With GGA-PBEsol, we obtain for Au1 Ca1 Ga6 (P4/mmm, tetragonal) (at 15 GPa) a density of states within about 0.2 eV of the Fermi level of 0.191 states/eV per atom.

With DFT-LDA, we obtain for Ti₂AlC MAX phase (P6₃/mmc, hexagonal) (uniaxially strained by +2% along [0001], zero transverse strain) a density of states within about 0.2 eV of the Fermi level of 0.357 states/eV per atom.

Calculations on Cr1 N5 Zr4 (R3̄m, rhombohedral) (+3.6% [0001] uniaxial strain) with TASK yield a density of states within about 0.2 eV of the Fermi level of 0.303 states/eV per atom, a spin polarisation near the Fermi level of -2.36 % and a largest spin moment on one atom of 2.876 μB.

With optB88-vdW, we obtain for Ba₂N (dibarium nitride) (R3̄m, rhombohedral) a density of states within about 0.2 eV of the Fermi level of 0.649 states/eV per atom and a mean Fermi velocity of 2.793 10⁵ m/s.

With r²SCAN, we obtain for C1 Hf1 N2 Zr3 (Imm2, orthorhombic) a density of states within about 0.2 eV of the Fermi level of 0.583 states/eV per atom.

With HSE, we obtain for AlB2-type TiB2 (P6/mmm) a density of states within about 0.2 eV of the Fermi level of 0.099 states/eV per atom.

Calculations on Fe4 Nb1 Rh1 (F4̄3m, cubic) (parallel spins) with PBEsol+SOC yield a density of states within about 0.2 eV of the Fermi level of 1.188 states/eV per atom, a largest spin moment on one atom of 1.590 μB and a largest orbital moment on one atom, in size of 0.045 μB.

With SCAN, we obtain for Sr2Pt4AgSb3 (P-4m2) (-1.5% uniaxial strain along [001]) (remark: doubtful) a density of states within about 0.2 eV of the Fermi level of 0.351 states/eV per atom.

Calculations on Fe3 Ni4 Pt1 (C2/m, monoclinic) (-4.5% (010) biaxial strain) with LDA+SOC yield a density of states within about 0.2 eV of the Fermi level of 0.999 states/eV per atom, a largest spin moment on one atom of 2.564 μB and a largest orbital moment on one atom, in size of 0.065 μB.

Calculations on Cr1 N4 V2 W1 (P6̄m2, hexagonal) (-1.5% [0001] uniaxial strain) with r²SCAN yield a density of states within about 0.2 eV of the Fermi level of 0.533 states/eV per atom, an energy relative to the unstrained cell of 5.179 meV/atom and a uniaxial stress, positive in tension of -12.33 GPa.

With GGA-PBEsol, we obtain for orthorhombic copper germanium selenide (Imm2, orthorhombic) (uniaxially strained by +2.25% along [010], zero transverse strain) a density of states within about 0.2 eV of the Fermi level of 0.153 states/eV per atom, an energy relative to the unstrained cell of 3.730 meV/atom and a uniaxial stress, positive in tension of 2.545 GPa.

Calculations on La1 Mg1 Ni2 Sb2 (P3̄m1, trigonal) with mBEEF yield a density of states within about 0.2 eV of the Fermi level of 0.497 states/eV per atom.